compound	space group	functional	incompressibility [GPa]
tetragonal V₇Si	I4/mmm, tetragonal	MACE-MPA-0 (machine-learned potential)	185
tetragonal CsCuF₃	P4/mbm, tetragonal	MACE-MPA-0 (machine-learned potential)	22